First-principles data

unsupported 6-cation-layer (100) slab cleaved from ferroelectric o-ZrO2 (Pca21), polarization axis c, 1×2 in-plane supercell, no surface passivation, 2 Zr replaced by Sc plus 1 O vacancy per 51 Å², substitution in the cation layer nearest the surface; r²SCAN+rVV10 (remark: not checked against measurements; the doped film is only metastable); solution energy (taking up bixbyite Sc2O3 and giving off monoclinic ZrO2) 0.068 eV per Sc; change on doping in the vacuum-level step (face near the dopants minus far face) -0.27 eV